glassy InGaZnO4, O atom (bonded to 2 In, 1 Ga and 1 Zn; 3.81 Å from the defect) at interstitial H (charge +1; as a hydroxyl; nearest metals Zn at 2.2 Å, Zn at 2.4 Å, In at 2.5 Å, Ga at 2.7 Å and Ga at 2.8 Å)
functional: r²SCAN
remark: such values missed their lab check; a learned potential made the glass
quadrupole coupling C_Q of ¹⁷O: 2.33 MHz
field-gradient asymmetry η: 0.69